DFT results

compound; symmetry; system; functional; ionization energy [eV]; experimental value
RbLaO2(11-20) slab; R-3m, no. 166; 5.6 Å thick film; AM05; 2.33; -
4H-SnS2; P63mc; sheet, 1 layer; PBE+D3; 6.76; SnS2 (P-3m1): ionisation energy 6.44 eV (single crystal, 300 K, slight surface contamination, possible band bending, XPS)
WSeS; C2/m; sheet, 4 layers; PBE+D3(BJ); 4.91; -
zinc-blende GaN(110) slab; -; 6.4 Å thick film; HSE06@PBE; 6.67; "GaN (P63mc): ionisation energy 7.5 eV (p-type; sum of electron affinity and band gap)"